Task: estimate the r2SCAN+rVV10 result for monoclinic Ni2 Pt1 Se6 (No. 12).
Answer: single-layer electron affinity 4.93 eV, layer thickness z_max − z_min from atomic coordinates 2.67 Å, bulk interlayer spacing 5.03 Å and nearest atom-pair distance across the interlayer gap 3.27 Å

Task: estimate the r2SCAN+rVV10 result for monoclinic SrTeO3·H2O (No. 14).
Answer: single-layer electron affinity 1.85 eV, layer thickness z_max − z_min from atomic coordinates 5.31 Å, bulk interlayer spacing 7.30 Å and nearest atom-pair distance across the interlayer gap 1.73 Å